Calculated properties

Task: estimate the r²SCAN with spin–orbit coupling result for monoclinic Pd(BF4)F (No. 15).
Answer: valence-band spin-splitting energy 0.00 meV, coefficient α of the SOC-induced valence-band spin splitting 0.00 eV Å, conduction-electron spin splitting 0.00 meV and spin-splitting strength α in the conduction band 0.00 eV Å

Task: estimate the r²SCAN with spin–orbit coupling result for tetragonal In2Te2Se (No. 109).
Answer: valence-band spin-splitting energy 0.00 meV, coefficient α of the SOC-induced valence-band spin splitting 0.05 eV Å, conduction-electron spin splitting 10 meV and spin-splitting strength α in the conduction band 0.41 eV Å

Task: estimate the r²SCAN with spin–orbit coupling result for cubic cesium monosilicide (No. 218).
Answer: valence-band spin-splitting energy 0.00 meV and conduction-electron spin splitting 0.00 meV

Task: estimate the r²SCAN with spin–orbit coupling result for orthorhombic FrAgCu2Cl4 (No. 23).
Answer: valence-band spin-splitting energy 1 meV and conduction-electron spin splitting 0.00 meV

Q: What does r²SCAN with spin–orbit coupling give for 4H-lead iodide (No. 186)?
A: The valence-band spin-splitting energy is 0.00 meV, the coefficient α of the SOC-induced valence-band spin splitting is 0.07 eV Å, the conduction-electron spin splitting is 0.00 meV and the spin-splitting strength α in the conduction band is 0.08 eV Å.

Task: estimate the r²SCAN with spin–orbit coupling result for tetragonal CsAgBrCl (No. 129).
Answer: valence-band spin-splitting energy 0.00 meV, coefficient α of the SOC-induced valence-band spin splitting 0.00 eV Å, conduction-electron spin splitting 0.00 meV and spin-splitting strength α in the conduction band 0.00 eV Å

Q: What does r²SCAN with spin–orbit coupling give for cubic Li6CaI8 (No. 225)?
A: The valence-band spin-splitting energy is 0.00 meV, the coefficient α of the SOC-induced valence-band spin splitting is 0.00 eV Å, the conduction-electron spin splitting is 0.00 meV and the spin-splitting strength α in the conduction band is 0.00 eV Å.

Q: What does r²SCAN with spin–orbit coupling give for theta-alumina?
A: The valence-band spin-splitting energy is 0.00 meV, the coefficient α of the SOC-induced valence-band spin splitting is 0.00 eV Å, the conduction-electron spin splitting is 0.00 meV and the spin-splitting strength α in the conduction band is 0.00 eV Å.

Task: estimate the r²SCAN with spin–orbit coupling result for brannerite-type cadmium metavanadate (No. 12).
Answer: valence-band spin-splitting energy 0.00 meV, coefficient α of the SOC-induced valence-band spin splitting 0.00 eV Å, conduction-electron spin splitting 0.00 meV and spin-splitting strength α in the conduction band 0.00 eV Å

Task: estimate the r²SCAN with spin–orbit coupling result for orthorhombic Cs4Cu2BiAs (No. 38).
Answer: valence-band spin-splitting energy 15 meV, conduction-electron spin splitting 0.00 meV and spin-splitting strength α in the conduction band 0.10 eV Å

Task: estimate the r²SCAN with spin–orbit coupling result for triclinic RbSCl3 (No. 2).
Answer: valence-band spin-splitting energy 0.00 meV, coefficient α of the SOC-induced valence-band spin splitting 0.00 eV Å, conduction-electron spin splitting 0.00 meV and spin-splitting strength α in the conduction band 0.00 eV Å

Task: estimate the r²SCAN with spin–orbit coupling result for CsRb3Zn2Pb2 (Pm).
Answer: valence-band spin-splitting energy 15 meV, conduction-electron spin splitting 30 meV and spin-splitting strength α in the conduction band 0.78 eV Å

Task: estimate the r²SCAN with spin–orbit coupling result for double perovskite barium calcium tungstate (No. 225).
Answer: valence-band spin-splitting energy 0.00 meV, coefficient α of the SOC-induced valence-band spin splitting 0.00 eV Å, conduction-electron spin splitting 0.00 meV and spin-splitting strength α in the conduction band 0.00 eV Å

Task: estimate the r²SCAN with spin–orbit coupling result for orthorhombic KNaSe3 (No. 36).
Answer: valence-band spin-splitting energy 12 meV, conduction-electron spin splitting 0.00 meV and spin-splitting strength α in the conduction band 0.06 eV Å

Task: estimate the r²SCAN with spin–orbit coupling result for cubic ordered KBr0.75Cl0.25 (No. 221).
Answer: valence-band spin-splitting energy 0.00 meV, coefficient α of the SOC-induced valence-band spin splitting 0.00 eV Å, conduction-electron spin splitting 0.00 meV and spin-splitting strength α in the conduction band 0.00 eV Å

Task: estimate the r²SCAN with spin–orbit coupling result for monoclinic AuRhF6 (No. 12).
Answer: valence-band spin-splitting energy 0.00 meV, coefficient α of the SOC-induced valence-band spin splitting 0.00 eV Å, conduction-electron spin splitting 0.00 meV and spin-splitting strength α in the conduction band 0.00 eV Å